First-principles data

Task: estimate the ωB97M(2) with measured sublimation enthalpies result for the reaction Ir(acac)3(g) + 3/2 SiH(CH3)3(g) → Ir(s) + 3/2 SiH3OC(CH3)(CHC(CH3)(O))(g) + 3/2 Hacac(g) + 9/4 C2H4(g) (Hacac: acetylacetone (enol), acac: acetylacetonate) (remark: the same calculation in ωB97M-V missed its lab check).
Answer: 298 K reaction enthalpy 3.40 eV

Task: estimate the ωB97M(2) with measured sublimation enthalpies result for the reaction Ru(Me-amd)2(CO)2(g) + 2 AlH3(N(CH3)3)(g) → Ru(s) + 2 AlH2(Me-amd)(g) + 2 N(CH3)3(g) + 2 CO(g) + H2(g) (Me-amd: N,N'-dimethylacetamidinate) (remark: the same calculation in ωB97M-V missed its lab check).
Answer: 298 K reaction enthalpy 0.15 eV